First-principles data

Crystal, Case, Method, Remark, O 1s core-level shift from the substrate line (final-state part only) [eV]
hydroxylated wurtzite ZnO(0001) surface with 5.6 OH per nm² in bridge sites, "O atom (in C4H13N2OSn; bonded to H and Sn, and to Zn of the surface; donating an H bond to O) of the adsorbed product of the step O-Sn(NMe2)3* + H2O → O-Sn(NMe2)2(OH)* + HNMe2 (earlier: Sn(NMe2)4 binds at O-H and loses NMe2 as HNMe2), coverage 0.92 per nm²", r²SCAN ΔSCF on r²SCAN+rVV10 geometries, "its lab check passed, but had no case like this; the slab has an unscreened polarization field; the product may have lower forms", 0.91